Simulation summary

## FeH(CO)2⁻(g) → Fe(CO)2(g) + H⁻(g)
ωB97M-V//ωB97X-D3(BJ) results
remark: not checked against measurements; the double hybrid and the other functionals disagree; unsure, as CCSD(T) disagrees; spin-contaminated
dissociation energy at 0 K: 3.21 eV

## gas-phase dissociation YH(OMe)2⁻ → Y(OMe)2 + H⁻
ωB97M-V//ωB97X-D3(BJ) results
remark: not checked against measurements
dissociation energy at 0 K: 2.68 eV

## CHI3⁺(g) dissociating from its rearranged geometry to CI3(g) and H⁺(g)
ωB97M-V//ωB97X-D3(BJ) results
remark: not checked against measurements
dissociation energy at 0 K: 8.27 eV

## VF4⁺ + F dissociation pathway of isolated VF5⁺
ωB97M-V//ωB97X-D3(BJ) results
remark: not checked against measurements
dissociation energy at 0 K: 0.15 eV

## gas-phase dissociation nOctSH⁻ (in loosely held pieces) → CH3CH2CH2CH2CH2CH2CH2CH2S + H⁻, parent molecule: 1-octanethiol
ωB97M-V//ωB97X-D3(BJ) results
remark: not checked against measurements; the ion is at best metastable
dissociation energy at 0 K: 2.40 eV

## GeH(PH3)⁺ + H dissociation pathway of isolated GeH2(PH3)⁺
ωB97M-V//ωB97X-D3(BJ) results
remark: not checked against measurements
dissociation energy at 0 K: 1.97 eV

## gas-phase dissociation SnMe(NH2)3⁻ → Sn(NH2)3 + CH3⁻
ωB97M-V//ωB97X-D3(BJ) results
remark: not checked against measurements; the ion is at best metastable
dissociation energy at 0 K: 2.57 eV

## the gas-phase dissociation SnH2(NMe2)⁻ → SnH(NMe2)⁻ + H
ωB97M-V//ωB97X-D3(BJ) results
remark: not checked against measurements
dissociation energy at 0 K: 2.78 eV

## the gas-phase dissociation RuO3F2⁺ (rearranged) → RuO3F⁺ + F
ωB97M-V//ωB97X-D3(BJ) results
remark: not checked against measurements; unsure, as CCSD(T) disagrees; the double hybrid and the other functionals disagree
dissociation energy at 0 K: 2.30 eV

## SiHBr⁺ + I dissociation pathway of isolated SiHBrI⁺
ωB97M-V//ωB97X-D3(BJ) results
remark: not checked against measurements
dissociation energy at 0 K: 3.28 eV

## gas-phase reaction SiCl2(SH)⁻ → SiCl2 + SH⁻
ωB97M-V//ωB97X-D3(BJ) results
remark: not checked against measurements
dissociation energy at 0 K: 2.38 eV

## gas-phase dissociation PdMe⁺ → Pd⁺ + CH3
ωB97M-V//ωB97X-D3(BJ) results
remark: not checked against measurements
dissociation energy at 0 K: 2.11 eV